Computed values

Within DD-PBE0 on HSE06 geometries, interstitial Ca in diamond cubic Si (space group Fd-3m) (charge +1, spin 1/2, about C3v symmetry, nucleus: Si with 4 Si at 2.31 to 2.51 Å and 1 Ca at 2.55 Å, 2.55 Å from the atom with the most spin) (remark: probably depends on the cell's size; the isotropic part lacks core polarization) is found to have an A_iso(²⁹Si) of -109 MHz and an anisotropic ²⁹Si hyperfine constant b (A∥ = a + 2b) of -1.99 MHz.